When the point defect Cu_Zn in ZnCuAgSiTe4 (I-4, No. 82) is calculated with r2SCAN+rVV10 with HSE06 band edges, the E(0/1-) - E_VBM is 0.04 eV and the E_CBM - E(0/1-) is 0.94 eV.

When the (110) surface of CuCrSnS4 (Imma) (ending in half a plane of Cu over S) is calculated with DFT-r2SCAN, the average surface stress (f_xx + f_yy)/2 (positive in tension) is 0.3 N/m.

We ran DFT-r2SCAN on DyLi3Sb2(01-11) (P-3m1, No. 164) (half a plane of Li termination above Li and Sb) and found that its average surface stress (f_xx + f_yy)/2 (positive in tension) is 0.5 N/m.

We ran DFT-r2SCAN on MoLa6O12 (R-3, No. 148) and found that its enthalpy of formation is -3.4 eV/atom.

When the point defect Gd_Zn in SnZn2SiP4 (I-4, No. 82) (on the 2c site with fractional coordinates (0, 0.5, 0.25)) is calculated with DFT-HSE06 (remark: further charges may be stable; 4f levels left out), the E(1+/1-) - E_VBM is 1.84 eV and the E_CBM - E(1+/1-) is 0.11 eV.

We ran r2SCAN+rVV10 on the (103) surface of GeSb4S7 (P21/m) (ending in S over S, half a plane of Ge2S2, Sb, Sb, S, Sb and S) and found that its γ_surf is 0.2 J m-2.

When As on B's site in cristobalite-type BAsO4 (I-4) is calculated with r2SCAN with HSE06 band edges (remark: further charges may be stable), the unpaired-spin count for q = +2 is 0.00, the unpaired-spin count for q = +1 is 1 and the unpaired-spin count for q = 0 is 0.00.

When BiSb7Te12 (C2/m, No. 12) is calculated with r2SCAN+rVV10, the volume per atom is 33 Å³/atom.